Computed values

compound, symmetry, system, theory, remark, magnetization M [Bohr magnetons per atom]
CaPdMn, Imma, -, HSE06, not the ground state, 1.39
VAsSiO, Pmma, -, PBEsol, -, 0.33
Ag2TlFeS4, I-4, on the lattice of Ag2TlInS4, OFR2, -, 0.58
CrNi3Al2, Cmmm, spins up-up-down, OFR2, -, 0.22
MgCd2Cu2O5, Cm, -, LDA, not the ground state, 0.11
Co5Al4, I4/mmm, -, MS-B86bl, -, 0.78
FeNi2B, Pnma, +0.5% biaxial strain in the (001) plane, r2SCAN, -, 0.79
NiCrSb2, P63/mmc, -, HSE06, not the ground state, 1.14
YLuTi2O6, P-3m1, on the lattice of YLuAl2O6, HSE06, "doubtful: a missing or small moment may come from starting with too little spin, or none", 0.00
WCo2Pt, I-4m2, spins ferromagnetic, OFR2, -, 0.45
HfZr2CrC4, C2/m, on the lattice of HfTi2CrC4, PBEsol, -, 0.10
Ca2Co3Cd, R-3m, spins up-up-down, LDA, -, 0.08
La2MnAlO6, P4/mmm, -, mTASK, -, 0.40
Mo2IrO6, P-3m1, at 2.5 GPa, SCAN, not the ground state, 0.44
UO2Br, Cmcm, -, r²SCAN+D3(BJ), -, 0.25
Co5Al, P-62m, "+2% biaxial strain in the (0001) plane, other dimensions held", PBEsol, -, 1.15